CdGeBrCl5, atomically thin sheet by r2SCAN meta-GGA (remark: doubtful) → hole effective mass mh* harmonically averaged over directions 2.989 m0
rhombohedral PdPtK4 [R-3m, rhombohedral] by vdW-DF (remark: doubtful: it includes the strain energy of another functional's geometry) → formation energy from the elements -0.18 eV atom⁻¹
orthorhombic SnZrSrBaO6 [Pmmm, orthorhombic] by rigid-ion Morse (force field) (remark: doubtful: the cell and its end members may not have kept one structure) → enthalpy of mixing ΔH_mix from the P4/mmm end members Ba2ZrSnO6 and Sr2ZrSnO6 0.452 meV atom⁻¹
wurtzite BP, (10-10)-oriented surface, 16.5 Å slab by HSE06 hybrid DFT → calculated E_gap 1.18 eV; vs measured: bulk BP (zinc blende, F-43m): band gap = 2.0 eV
tetragonal CdTeMoO6 [P-421m, tetragonal], atomically thin sheet, 2-layer by HSE06@PBE → calculated E_gap 4.50 eV; vs measured: bulk CdTeMoO6 (tetragonal, P-421m): band gap = 3.59 eV
β-ZrNCl, atomically thin sheet, 2-layer by rev-vdW-DF2 → energy of cleavage 0.23 J m-2
Na3VO4 [I-42m], Zr substituting for V, 1 in 4 by r2SCAN+D3(BJ)-ATM → ΔE_sub 2.11 eV
Ni by DFT-LDA → magnetization M 0.61 μ_B/atom; vs measured: saturation moment per atom = 0.604 μB (fcc)
2H-WTe2 [P63/mmc], sheet, 2 layers by HSE06@PBE → EA 3.29 eV
rhombohedral Co2NbScSb2 [R3m, rhombohedral] by DFT (PBE) → average volume per atom 18.2 Å^3/atom
orthorhombic TiTaSi4 [F222, orthorhombic] by PET-OMat-S (machine-learned potential) → average volume per atom 14.4 Å^3/atom
VNb, (010) thin film, t_film ≈ 14 Å, surface ∥ parent {110}_cubic, outermost V → W by DFT (PBE) → average DOS within approximately ±0.2 eV of the Fermi level 1.257 states/eV per atom
monoclinic ScYSi2O7 [C2/m, monoclinic], neutral Si self-interstitial (Si_{i}), 44-atom supercell, referenced to the pure elements by r2SCAN meta-GGA → defect formation energy 4.94 eV
hexagonal MoWSe4 [P-6m2, hexagonal], Ta atom occupying a Mo lattice site (TaMo), site fraction 1/4 by rev-vdW-DF2 → unit cell dimension a 3.327 Å, unit-cell parameter c 12.91 Å, mean dopant–neighbour distance over the 6 closest atoms 2.569 Å, relative change in volume per atom 0.373 %
tetragonal Ti2CaSrO6 [I-42m, tetragonal] by DFT (PBEsol) → unit cell dimension a 5.413 Å, unit-cell parameter c 7.814 Å, crystal density 4.634 g/cm^3, mean NN distance 2.059 Å, minimum nearest-neighbour distance 1.949 Å
tetragonal Zn2CdS3 [I-4m2, tetragonal] by HSE06 hybrid DFT → calculated maximum gap around the Fermi energy 2.758 eV, calculated highest occupied to lowest unoccupied eigenvalue gap 2.758 eV